First-principles data

Q: What does PBEsol give for Se substituting for Sb (site 1 of 3) in In5GaP3Sb3 [P3m1] (1 in 9) (remark: doubtful)?
A: The energy of substitution is -0.71 eV.

Task: estimate the r2SCAN-L result for Bi at the Sn position (BiSn) (site 2 of 3) in Sn3Si13 [No. 6] (1 of 6 replaced) (remark: doubtful: it includes the strain energy of another functional's geometry).
Answer: energy of substitution 1.06 eV

Task: estimate the AM05 result for Br substituting for Se (next to 2 Hf and 1 Te) in a sheet of HfTeSe4 (1 in 24) (remark: doubtful: it includes the strain energy of another functional's geometry).
Answer: energy of substitution 0.08 eV

Task: estimate the PET-OMat-S (machine-learned potential) result for Zr at the Al position (ZrAl) in purple gold (AuAl2) (1 of 32 replaced).
Answer: energy of substitution 0.53 eV

Task: estimate the MACE-MPA-0 (machine-learned potential) result for Ge at the Ga position (GeGa) (next to 3 N and 1 P) in Ga3Al5N4P4 [No. 6] (1 of 6 replaced).
Answer: energy of substitution 0.77 eV

Task: estimate the r2SCAN+SOC result for Pb at the Al position (PbAl) in Nb2AlC MAX phase [No. 194] (1 of 8 replaced) (remark: doubtful: it includes the strain energy of another functional's geometry).
Answer: energy of substitution 1.25 eV

Q: What does PBEsol give for Hg at the Al position (HgAl) in Ba2Al [No. 139] (1 of 9 replaced) (remark: doubtful)?
A: The energy of substitution is -1.02 eV.

Task: estimate the vdW-DF2 result for Pd at the Cu position (PdCu) in MgCu2GeTe4 [No. 121] (1 of 8 replaced).
Answer: energy of substitution 0.18 eV

Task: estimate the PBEsol result for As at the Se position (AsSe) in Cd2SnS2Se [No. 156] (1 of 4 replaced).
Answer: energy of substitution 0.99 eV

Task: estimate the HSE06 result for Pd substituting for Si in alpha-cristobalite SiO2 [P41212] (1 in 8).
Answer: energy of substitution 11.09 eV

Task: estimate the r2SCAN+rVV10 result for As at the Nb position (AsNb) in anti-NiAs-type NbN (1 of 24 replaced).
Answer: energy of substitution 5.57 eV

Q: What does PBEsol give for O at the N position (ON) (site 1 of 2) in In4N2PAs [No. 1] (1 of 8 replaced)?
A: The energy of substitution is -2.52 eV.

Q: What does PET-OMat-S (machine-learned potential) give for In at the Mo position (InMo) in WC-type MoC (1 of 18 replaced)?
A: The energy of substitution is 4.71 eV.

Q: What does r2SCAN give for Mo substituting for Co in L10 CoPt [P4/mmm] (1 in 16)?
A: The energy of substitution is -0.28 eV.

Task: estimate the PBEsol result for Co at the Cu position (CoCu) in stannite Cu2CdSnSe4 (1 of 8 replaced).
Answer: energy of substitution 0.91 eV

Task: estimate the LDA result for Br at the Te position (BrTe) (site 2 of 2) in ScTe [No. 194] (1 of 16 replaced).
Answer: energy of substitution 0.45 eV

Task: estimate the r2SCAN+rVV10 result for In at the Ga position (InGa) in Ag2Ga2SSe3 [No. 5] (1 of 8 replaced) (remark: doubtful: it includes the strain energy of another functional's geometry).
Answer: energy of substitution 0.16 eV

Task: estimate the HSE06 result for Ti at the Zr position (TiZr) in K2NiF4-type Ba2ZrO4 (1 of 5 replaced).
Answer: energy of substitution 0.83 eV

Q: What does SevenNet-l3i5 (machine-learned potential) give for Al at the Ge position (AlGe) in Mn2CoGe [No. 216] (1 of 8 replaced)?
A: The energy of substitution is -0.35 eV.

Task: estimate the PET-OMat-S (machine-learned potential) result for Mn substituting for Zr in Zr2Si [I4/mcm] (1 in 16).
Answer: energy of substitution 1.77 eV

Task: estimate the PET-MAD-S 1.6 (machine-learned potential) result for Zn at the Cu position (ZnCu) in CuSn2S4 [No. 141] (1 of 4 replaced).
Answer: energy of substitution -0.18 eV

Task: estimate the r2SCAN+SOC result for Al substituting for Hg (site 3 of 4) in MgHg4Te5 [Cm] (1 in 12) (remark: doubtful: it includes the strain energy of another functional's geometry).
Answer: energy of substitution -0.16 eV

Task: estimate the r2SCAN+SOC result for Hg at the Zn position (HgZn) in CaMgZn2Al2 [No. 164] (1 of 12 replaced).
Answer: energy of substitution -0.34 eV

Task: estimate the PBEsol result for Sb at the Te position (SbTe) in AgCd2AlTe4 [No. 121] (1 of 16 replaced).
Answer: energy of substitution 1.41 eV

Q: What does HSE06+D3(BJ) give for Br at the S position (BrS) (site 3 of 4) in Sn5S8Se2 [No. 164] (1 of 24 replaced) (remark: doubtful: it includes the strain energy of another functional's geometry)?
A: The energy of substitution is 0.44 eV.

Task: estimate the MACE-MPA-0 (machine-learned potential) result for In at the Hg position (InHg) in Ag2HgSnS2Te2 [No. 5] (1 of 4 replaced).
Answer: energy of substitution -0.68 eV

Task: estimate the HSE06 result for Bi substituting for Te (site 2 of 2) in Zn4S3Te [R3m] (1 in 6).
Answer: energy of substitution 2.02 eV

Q: What does HSE06 give for C at the Sb position (CSb) in SbTeSe [No. 12] (1 of 12 replaced)?
A: The energy of substitution is 3.97 eV.

Q: What does rev-vdW-DF2 give for C at the B position (CB) in CaB12Sn [No. 225] (1 of 48 replaced) (remark: doubtful: it includes the strain energy of another functional's geometry)?
A: The energy of substitution is 0.79 eV.

Q: What does PET-OMat-S (machine-learned potential) give for Ge at the In position (GeIn) in Mg2AuIn [No. 123] (1 of 8 replaced)?
A: The energy of substitution is 0.13 eV.

Q: What does HSE06 give for Hf at the Ca position (HfCa) in Ca2Ni3GaSi4 [No. 115] (1 of 8 replaced)?
A: The energy of substitution is -0.60 eV.

Task: estimate the r2SCAN result for Zr at the Hf position (ZrHf) in Mg2HfSnO6 [No. 146] (1 of 4 replaced).
Answer: energy of substitution 0.26 eV